Simulation summary

According to DFT-PBEsol, ordered Ta0.5Nb0.5CoSi2 [P-4m2] has a formation enthalpy of -0.37 eV/atom. According to PET-MAD-S 1.6 (machine-learned potential), TiW2Se4Te2 [P3m1] (remark: doubtful: it includes the strain energy of another functional's geometry) has a formation enthalpy of -0.59 eV/atom. According to DFT-PBEsol, the Mg-Au compound MgAu5 [P-62m] has a formation enthalpy of -0.27 eV/atom. At the DFT-PBEsol level, Zr4AgIn3 [P4/mmm] shows a formation enthalpy of -0.32 eV/atom.